With RPBE, we obtain for 4H-metallic silver [P63/mmc, hexagonal] (remark: not checked against measurements) a (ħω_p,a)² of 75.6 eV² and a (ħω_p,c)² of 76.4 eV². Calculations on CrB-type tantalum monoboride with PBEsol (remark: not checked against measurements) yield a (ħω_p,a)² of 19.7 eV², a (ħω_p,b)² of 29.3 eV² and a (ħω_p,c)² of 29.8 eV². With r2SCAN + spin-orbit coupling, we obtain for Pd2CaP2 [I4/mmm, tetragonal] (remark: not checked against measurements) a (ħω_p,a)² of 19.6 eV² and a (ħω_p,c)² of 37.5 eV². Calculations on Rh3LuB2 [P6/mmm, hexagonal] with RPBE (remark: not checked against measurements) yield a (ħω_p,a)² of 6.95 eV² and a (ħω_p,c)² of 54.4 eV². With r2SCAN, we obtain for rutile-type iridium(IV) oxide (remark: not checked against measurements) a (ħω_p,a)² of 18.0 eV² and a (ħω_p,c)² of 10.2 eV². With r2SCAN + spin-orbit coupling, we obtain for Ru2Si [Pnma] (remark: not checked against measurements) a (ħω_p,a)² of 7.79 eV², a (ħω_p,b)² of 19.1 eV² and a (ħω_p,c)² of 9.05 eV². With PBEsol, we obtain for fcc gold (remark: not checked against measurements) a (ħω_p)² of 79.6 eV². Calculations on AlB2-type NbB2 [P6/mmm] with PBEsol (remark: not checked against measurements) yield a (ħω_p,a)² of 70.7 eV² and a (ħω_p,c)² of 76.7 eV². Calculations on InCu4Ca [F-43m, cubic] with PBEsol (remark: not checked against measurements) yield a (ħω_p)² of 25.9 eV². Calculations on blue gold (In2Au) with r2SCAN (remark: not checked against measurements) yield a (ħω_p)² of 57.0 eV². With r2SCAN + spin-orbit coupling, we obtain for Mg2Rh [I4/mmm] (remark: not checked against measurements) a (ħω_p,a)² of 25.4 eV² and a (ħω_p,c)² of 40.8 eV². Calculations on L12 InMg3 with RPBE (remark: not checked against measurements) yield a (ħω_p)² of 63.3 eV². With r2SCAN, we obtain for LiIrGa2 [Fm-3m] (remark: not checked against measurements) a (ħω_p)² of 56.8 eV². Calculations on NaCl-type tin monoarsenide with PBEsol (remark: not checked against measurements) yield a (ħω_p)² of 78.8 eV². With r2SCAN, we obtain for SrCu2Ga [R-3m] (remark: not checked against measurements) a (ħω_p,a)² of 48.1 eV² and a (ħω_p,c)² of 5.60 eV². With RPBE, we obtain for D022 Al3Nb [I4/mmm] (D022 structure) (remark: not checked against measurements) a (ħω_p,a)² of 2.41 eV² and a (ħω_p,c)² of 3.00 eV².